Calculated properties

a Si dangling bond (backed by three Si) near the interface of Al2O3 on Si(001), 0.5 Å into the Si from interface 2, the lower (001) face of Si against Al2O3, total charge 0, reaction: among the atoms of Si• + HCl, a step that breaks O-H by DFT (r2SCAN) (remark: one path at one site in one model; the start was held apart, and is no minimum; the start differs between HSE06 and r2SCAN; not checked against measurements) → initial-state energy, E$_{IS}$, with the lone neutral dangling bond and HCl in the gas phase as the energy zero 0.09 eV